According to r²SCAN+rVV10, Rb2TlInCl4 [P2/m] has an electron effective mass of 0.51 electron masses.

At the r²SCAN level, YAg6In6 [Immm] shows a colour CIELAB (L*) of 86, a colour CIELAB (a*) of -1, a colour CIELAB (b*) of 0.00 and a colour CIELAB (C*) of 1.